First-principles data

In-Ga-Zn oxide (amorphous, 5:1:6 metal atomic ratio), Zn atom (bonded to 4 O; to 5 O without the defect; 2.70 Å from the defect) at an O vacancy (charge 0; the missing O was bonded to 1 In and 2 Zn; nearest metals In at 1.3 Å, Zn at 1.7 Å, Zn at 2.7 Å, Zn at 2.8 Å and Zn at 3.2 Å)
functional: HSE06 on r2SCAN geometries
remark: such values missed their lab check; a learned potential made the glass; includes a lasting rearrangement of the glass; the sign means little, as η is near 1
⁶⁷Zn quadrupole coupling constant (C_Q): -22.2 MHz

HZO (HfZrO4) (space group Pc, no. 7), Al_Zr-W_Hf pair, polar orthorhombic phase, Hf and Zr in alternate (001) planes, charge +2, spin 1/2, about C1 symmetry, nucleus: O with 1 W at 1.97 Å and 2 Zr at 2.09 to 2.39 Å, 2.7 Å from the atom with the most spin
functional: r2SCAN on HSE06 geometries
e²qQ/h for ¹⁷O: -3.29 MHz
atomic spin population (Voronoi partitioning): 0.049 electrons

the reaction TaBr5* → TaBr4* + Br* on Al-terminated Al3Ta(110) precovered with 7.2 Br per nm², 1.4 nm² cell
functional: harmonic transition-state theory on optB88-vdW//rev-vdW-DF2
remark: the same calculation in rev-vdW-DF2 missed its lab check on clean surfaces' barriers; the layer has a lower arrangement that the search missed; the surface itself rearranges; the layer rearranges into a higher form than its reference, and a lower one may exist; may include a further rebuilding of the surface; only an estimate, as no saddle converged; may be too fast, as any rise to the separated fragments isn't counted
log10 γ (reaction probability per gas-phase collision with the surface, no blocking by the layer, 300 °C): -8.4

sapphire (alumina), Ca_Al-Hf_Al pair, charge +1, spin 1/2, about C1 symmetry, nucleus: Al with 6 O at 1.79 to 2.18 Å, 2.18 Å from the atom with the most spin
functional: HSE
remark: the isotropic part lacks core polarization
isotropic hyperfine parameter a for ²⁷Al: -22.9 MHz
²⁷Al dipolar hyperfine coupling b (A_∥ = a_iso + 2b): 0.50 MHz

bare bixbyite Y2O3(111), reaction Y* + 3 HCl(g) + 2 NH3(g) → Y vacancy holding 3 H + YCl3(NH3)2(g) at a top Y atom (originally bonded to 5 O), 1.94 nm² cell
functional: ωB97M-V//r2SCAN+rVV10
remark: not checked against measurements
overall reaction energy per atom removed: -2.84 eV

loss of one O atom from adsorbed HCO to the Rh(100) surface, leaving CH* and O*
functional: harmonic transition-state theory on rev-vdW-DF2
remark: this method missed its lab check on barriers
200 °C forward rate constant, log10(k/s⁻¹): 2.2
300 °C forward rate constant, log10(k/s⁻¹): 4.1
400 °C forward rate constant, log10(k/s⁻¹): 5.5
base-10 logarithm of the per-site reverse rate constant in s⁻¹ at 300 °C and unit coverages: 1.2

tetragonal P42/nmc Hf0.5Zr0.5O2 with Mg substituting 6.25% of the cation sites and charge-compensating vacancies on 3.12% of the O sites, polar-phase (001) in-plane lattice, ε_∥ = 0%, this phase in its lowest-energy epitaxial orientation, single quasirandom Hf15Zr15Mg2O62 supercell
functional: r2SCAN+rVV10
average bond length of Mg: 2.049 angstrom

AlH(CH3)2* → AlH(CH3)* + CH3* on Br-precovered, Al-terminated Al3Ti(110) (8.6 Br/nm²), surface cell area 1.4 nm²
functional: rev-vdW-DF2
remark: this method missed its lab check on clean surfaces' barriers; the layer has a lower arrangement that the search missed; the barrier may be far too high, as the path may not begin at the reactant's lowest pose; the surface itself rearranges; counts from the reactant's rearranged layer; may include a further rebuilding of the surface; only an estimate, as no saddle converged
energy of the activated complex relative to the reactant in the gas phase: 0.50 eV